First-principles data

Calculations on Sb3AsNb4O16 [P1] with r2SCAN+D3(BJ) (remark: doubtful: it includes the strain energy of another functional's geometry) yield an E_f of -2.25 eV/atom.

Calculations on Y6Sb3AsSe2 [C2] with revTPSS (remark: doubtful: it includes the strain energy of another functional's geometry) yield an E_f of -1.57 eV/atom.

Calculations on ordered Zn0.25Mg0.75Se0.25S0.75 [Pmm2] with r²SCAN yield an E_f of -1.44 eV/atom.

With GGA-PBEsol, we obtain for Ga2B5N6P [R3m] an E_f of -0.54 eV/atom.

Calculations on Ni4AgIn [Cmmm] with OFR2 yield an E_f of 0.06 eV/atom.

In the lab, SnO2 (rutile, P42/mnm) shows a formation enthalpy of -138.8 kcal/mol. With r2SCAN+D3(BJ)-ATM, we obtain for SnO2 [Ibam] an E_f of -1.54 eV/atom.

Calculations on Rh2CuAl2 [P3m1] with GGA-PBEsol yield an E_f of -0.49 eV/atom.

With r2SCAN+D3(BJ), we obtain for In3BN2P2 [P3m1] an E_f of -0.05 eV/atom.

With SevenNet-0 (machine-learned potential), we obtain for NaBaAgHfSe4 [I-4] an E_f of -1.22 eV/atom.

Calculations on In2AlN2Sb [P3m1] with r²SCAN yield an E_f of -0.23 eV/atom.

With DFT-LDA, we obtain for Mo4C3 [R3m] (remark: doubtful: it includes the strain energy of another functional's geometry) an E_f of -0.05 eV/atom.

With rev-vdW-DF2, we obtain for Ba4BiSbO8 [Cmmm] (remark: doubtful: it includes the strain energy of another functional's geometry) an E_f of -2.43 eV/atom.

With DFT-LDA, we obtain for Cu3Sc2AlO6 [C2/m] an E_f of -2.53 eV/atom.

With DFT-LDA, we obtain for LaLu2Ga2 [I4/mmm] (remark: doubtful: it includes the strain energy of another functional's geometry) an E_f of -0.42 eV/atom.

With optB86b-vdW, we obtain for Zr3Ru [Immm] an E_f of -0.31 eV/atom.

Calculations on RhPdAs [P4/nmm] with PET-MAD-S 1.6 (machine-learned potential) yield an E_f of -0.46 eV/atom.

With r²SCAN, we obtain for Ca4TeSeF4 [Cmmm] an E_f of -3.33 eV/atom.

With HSE, we obtain for RuPdSi2 [Pmc2_1] an E_f of -0.78 eV/atom.

Calculations on ordered KCuSe0.25S0.75 [Imm2] with GGA-PBEsol yield an E_f of -0.70 eV/atom.

Calculations on CaCuAl6 [P4/mmm] with GGA-PBEsol yield an E_f of -0.18 eV/atom.

Calculations on LiAu2ZnAl [P3m1] with DFT-LDA yield an E_f of -0.40 eV/atom.

Calculations on Au5GaSb [P4/mmm] with r²SCAN yield an E_f of -0.01 eV/atom.

Calculations on NbMoSiGe [Pmm2] with PET-OMAD-S (machine-learned potential) yield an E_f of -0.32 eV/atom.

Calculations on Hf2N2S [P-3m1] with GGA-PBEsol yield an E_f of -1.90 eV/atom.

With GGA-PBEsol, we obtain for Zr3Ru6Sn2Ge [Immm] an E_f of -0.60 eV/atom.

Calculations on LiGaH [R-3m] with GGA-PBEsol yield an E_f of -0.21 eV/atom.

Calculations on PtAlSi [F-43m] with TPSS yield an E_f of -0.65 eV/atom.

Calculations on ordered Mg0.4Cd0.4Hg0.2Te [R3m] with r²SCAN yield an E_f of -0.69 eV/atom.

With LAK, we obtain for ordered Cd0.4Hg0.4Zn0.2Te [Imm2] (remark: doubtful: it includes the strain energy of another functional's geometry) an E_f of -0.36 eV/atom.

With HSE, we obtain for SnGe2SeTeS [Cm] (remark: doubtful: it relaxed to a cell whose proportions differ from the given one's by over 8%) an E_f of -0.18 eV/atom.

Calculations on MgCu2SnSe3Te [Cm] with PET-OMat-S (machine-learned potential) yield an E_f of -0.46 eV/atom.

With r2SCAN+D3(BJ), we obtain for GaAl4PN4 [P1] (remark: doubtful: it includes the strain energy of another functional's geometry) an E_f of -1.16 eV/atom.